Simulation summary

crystal	system	theory	remark	result
reaction RuO(cymene)* → RuO* + cymene* on Ru(10-15)	cymene: p-cymene	harmonic transition-state theory on rev-vdW-DF2	this method missed its lab check on barriers; a bond is so stretched that an adsorbate may be little more than its pieces; the path may not begin at the reactant's pose	log10 of the forward rate constant in s⁻¹ (200 °C) 10.5; log10 of the forward rate constant in s⁻¹ (300 °C) 11.0; log10 of the forward rate constant in s⁻¹ (400 °C) 11.3
Ir(CH$_{2}$CHCH$_{2}$)(CO)$_{3}$* dissociation to Ir(CH$_{2}$CCH$_{2}$)(CO)$_{3}$* + H* at the (111) surface of iridium	-	harmonic transition-state theory on optB88-vdW//rev-vdW-DF2	the same calculation in rev-vdW-DF2 missed its lab check on barriers; a bond is so stretched that an adsorbate may be little more than its pieces; a ligand is bound by another atom than usual; the barrier may be far too high, as the path may not begin at the reactant's lowest pose; it probably has a faster way to split	log10 of the forward rate constant in s⁻¹ (200 °C) 9.4; log10 of the forward rate constant in s⁻¹ (300 °C) 10.1; log10 of the forward rate constant in s⁻¹ (400 °C) 10.7
the reaction CCO* → CO* + C* on Mo(110)	-	harmonic transition-state theory on r2SCAN+rVV10//rev-vdW-DF2	the same calculation in rev-vdW-DF2 missed its lab check on barriers	log10 of the forward rate constant in s⁻¹ (200 °C) 4.4; log10 of the forward rate constant in s⁻¹ (300 °C) 6.1; log10 of the forward rate constant in s⁻¹ (400 °C) 7.2; log10 of the backward rate constant in s⁻¹ (300 °C, per site at unit coverages) 1.9
reaction SiN(CH3)2* + H* → HN(CH3)2* + Si* on Si-terminated C54-TiSi2(111)	-	harmonic transition-state theory on optB88-vdW//rev-vdW-DF2	the same calculation in rev-vdW-DF2 missed its lab check on barriers; the saddle is only one stage's, and another may be higher; DFT didn't follow the whole path	log10 of the forward rate constant in s⁻¹ (200 °C, per site at unit coverages) 2.2; log10 of the forward rate constant in s⁻¹ (300 °C, per site at unit coverages) 4.0; log10 of the forward rate constant in s⁻¹ (400 °C, per site at unit coverages) 5.3